{"compound": "an adatom of N on free-standing monolayer GaS", "method": "r²SCAN+rVV10", "remark": "the same atoms are lower as another defect; not checked against measurements", "ΔHf(q = 0) vs N₂ gas [eV]": 3.48}
{"compound": "Te_Se + V_Se pair on opposite faces of a free-standing 2H-WSe₂ monolayer", "method": "HSE06", "remark": "a lower bound, as the guest's own compounds aren't counted; not checked against measurements", "W-rich formation energy for charge state q = 0, with tellurium supplied from solid Te [eV]": 1.90, "Se-rich formation energy for charge state q = 0, with tellurium supplied from solid Te [eV]": 3.84}
{"compound": "Ni on W's site beside a vacancy of S in free-standing monolayer 2H-WS2", "method": "r²SCAN+rVV10", "remark": "not checked against measurements", "formation energy when neutral (from fcc Ni, bcc W and α-S) [eV]": 5.74}
{"compound": "vanadium on Zr's site in free-standing monolayer ZrNCl (β)", "method": "rev-vdW-DF2", "remark": "not checked against measurements", "formation energy when neutral (from bcc V and hcp Zr) [eV]": 3.35}